HfMoN2 (P-6m2, #187), +0.75% shear strain between [11-20] and [0001] | DFT (LDA) | DOS near EF (about ±0.2 eV): 0.288 states/eV per atom | mean Fermi speed: 2.573 10⁵ m/s | strain-induced change in total energy: 0.394 meV/atom | shear stress σs: 1.589 GPa
AlW2 (Fmmm, #69) | MACE-MPA-0 (machine-learned potential) | mean atomic volume: 15.4 Å3/atom
Mg2Ir5NiC2 (P4/mbm, #127) | DFT-PBE | net spin moment: 0.00 Bohr magnetons per atom
rutile titanium dioxide, +1.5% biaxial strain in the (100) plane, other dimensions held | PET-OMat-S (machine-learned potential) | strain-induced change in total energy: 7.602 meV/atom | avg. in-plane stress (+ = tension): 7.315 GPa